DFT results

monoclinic HfO2 (space group P2_1/c), substitutional La impurity at the Hf site neighboring a substitutional Lu impurity at the Hf site, charge -1, spin 1/2, about C1 symmetry, nucleus: O with 1 O at 2.13 Å, 3 Hf at 2.19 to 2.21 Å and 1 Lu at 2.47 Å, 2.13 Å from the atom with the most spin; DFT-HSE06 (remark: this charge is never the stable one); local p-channel spin population (PAW-sphere projection) 0.340 electrons